Simulation summary

We ran r²SCAN on Ag2Ga2Se3Te (C2) and found that its formation energy is -0.48 eV per atom.
We ran Stillinger-Weber (force field) on CdHg2ZnS4 (No. 8) (-0.5% [100] uniaxial strain) (remark: without LO-TO splitting) and found that its highest zone-center phonon frequency is 425 cm⁻¹.
We ran HSE06 on ordered Rb1.5K0.5Se (No. 115) and found that its formation energy is -1.17 eV per atom.
We ran WC on Sr2ScTaO6 (No. 123) and found that its volume is 13.1 Å³ per atom.